First-principles data

r2SCAN gives EuNi5In [R-3m] a width of hyperbolic range of 0.00 eV and a mean interband ε2 from 800 to 2500 nm of 53.

r2SCAN gives Al$_{9}$LaSr$_{2}$ [R$\bar{3}$m] a width of hyperbolic range of 0.00 eV and a mean interband ε2 from 800 to 2500 nm of 58.

r2SCAN predicts that Ti2Nb2Co [I4/mmm] has a width of hyperbolic range of 0.00 eV and a mean interband ε2 from 800 to 2500 nm of 55.

r2SCAN gives Au$_{2}$MgSrGe [Imm2] a width of hyperbolic range of 0.00 eV and a mean interband ε2 from 800 to 2500 nm of 20.

r2SCAN gives BaCuInSn2 [Imm2] a width of hyperbolic range of 0.00 eV and a mean interband ε2 from 800 to 2500 nm of 31.

r2SCAN gives Sn$_{3}$Y [Amm2] a width of hyperbolic range of 0.00 eV and a mean interband ε2 from 800 to 2500 nm of 65.

r2SCAN predicts that Sn$_{4}$In$_{3}$Mg [P4/mmm] has a width of hyperbolic range of 0.00 eV and a mean interband ε2 from 800 to 2500 nm of 66.

r2SCAN gives Pd$_{5}$ZrCa$_{4}$ [P4/mmm] a width of hyperbolic range of 0.06 eV and a mean interband ε2 from 800 to 2500 nm of 47.